Simulation summary

We ran r²SCAN with the gap of HSE06, with independent particles on Zr3SnO8 in P1, No. 1 and found that its film's extinction coefficient k at 193 nm is 0.44 and its film's refractive index n at 193 nm is 2.90.
We ran r²SCAN, with independent particles on Ba4Zn3Ga in Pmm2, No. 25 and found that its film's extinction coefficient k at 193 nm is 1.25 and its film's refractive index n at 193 nm is 0.67.
We ran r²SCAN+U with the gap of HSE06, with independent particles on SrPrCoO4 in I4mm, No. 107 and found that its film's extinction coefficient k at 193 nm is 0.55 and its film's refractive index n at 193 nm is 2.48.
We ran r²SCAN with the gap of HSE06, with independent particles on BiMgO3 in P21/c and found that its film's extinction coefficient k at 193 nm is 1.07 and its film's refractive index n at 193 nm is 2.40.
We ran r²SCAN+U with the gap of HSE06, with independent particles on NiWO4 in P2/c and found that its film's extinction coefficient k at 193 nm is 1.46 and its film's refractive index n at 193 nm is 2.17.
When MgAgGa in Immm is calculated with r²SCAN, with independent particles, the film's extinction coefficient k at 193 nm is 1.54 and the film's refractive index n at 193 nm is 0.64.
When PtAg7 in Fm-3m, No. 225 is calculated with r²SCAN, with independent particles, the film's extinction coefficient k at 193 nm is 1.28, the film's refractive index n at 193 nm is 1.18 and the thickness for an optical density of 3 at 193 nm is 86 nm.
We ran r²SCAN+rVV10 with the gap of HSE06, with independent particles on K2Th2S5 in Cmce, No. 64 and found that its film's extinction coefficient k at 193 nm is 1.41 and its film's refractive index n at 193 nm is 2.33.
We ran r²SCAN, with independent particles on TiWB in Cmcm, No. 63 and found that its film's extinction coefficient k at 193 nm is 2.69, its film's refractive index n at 193 nm is 1.68 and its thickness for an optical density of 3 at 193 nm is 40 nm.
We ran r²SCAN+D4, with independent particles on 1T-PtTe2 and found that its film's extinction coefficient k at 193 nm is 1.89 and its film's refractive index n at 193 nm is 1.56.
When Li2Cu3 in I4/mmm, No. 139 is calculated with r²SCAN, with independent particles, the film's extinction coefficient k at 193 nm is 1.31 and the film's refractive index n at 193 nm is 0.67.
When Nb7Fe6 in R-3m, No. 166 is calculated with r²SCAN, with independent particles, the film's extinction coefficient k at 193 nm is 2.55 and the film's refractive index n at 193 nm is 1.10.
We ran r²SCAN+U with the gap of HSE06, with independent particles on Mg2VO3 in Immm and found that its film's extinction coefficient k at 193 nm is 0.05 and its film's refractive index n at 193 nm is 2.03.
We ran r²SCAN+rVV10, with independent particles on GaSn2Bi in R3m and found that its film's extinction coefficient k at 193 nm is 2.03 and its film's refractive index n at 193 nm is 0.67.
We ran r²SCAN, with independent particles on BaCrF7 in P21/c, No. 14 and found that its film's extinction coefficient k at 193 nm is 0.52 and its film's refractive index n at 193 nm is 1.71.
When Mn7InN2 in P4/mmm, No. 123 is calculated with r²SCAN, with independent particles, the film's extinction coefficient k at 193 nm is 1.96 and the film's refractive index n at 193 nm is 1.47.
We ran r²SCAN, with independent particles on Sc8As6Se in Fm-3m, No. 225 and found that its film's extinction coefficient k at 193 nm is 1.75 and its film's refractive index n at 193 nm is 1.53.
We ran r²SCAN, with independent particles on Y2ThPd in Pnma, No. 62 and found that its film's extinction coefficient k at 193 nm is 1.72 and its film's refractive index n at 193 nm is 1.07.
We ran r²SCAN, with independent particles on rhombohedral CaC6 and found that its film's extinction coefficient k at 193 nm is 0.48 and its film's refractive index n at 193 nm is 1.41.
When MgSiO3 in Pbcn is calculated with r²SCAN with the gap of HSE06, with independent particles, the film's extinction coefficient k at 193 nm is 0.00 and the film's refractive index n at 193 nm is 1.76.
When Ga2SiSe in I-42d, No. 122 is calculated with r²SCAN with the gap of HSE06, with independent particles, the film's extinction coefficient k at 193 nm is 2.70 and the film's refractive index n at 193 nm is 1.61.
We ran r²SCAN, with independent particles on PtInGe in Cmce, No. 64 and found that its film's extinction coefficient k at 193 nm is 2.26 and its film's refractive index n at 193 nm is 1.42.
When Ni5ZnAl2 in Pbam is calculated with r²SCAN+rVV10, with independent particles, the film's extinction coefficient k at 193 nm is 1.90, the film's refractive index n at 193 nm is 1.71 and the thickness for an optical density of 3 at 193 nm is 57 nm.
When V6RhSi in Pm-3, No. 200 is calculated with r²SCAN, with independent particles, the film's extinction coefficient k at 193 nm is 2.44 and the film's refractive index n at 193 nm is 1.34.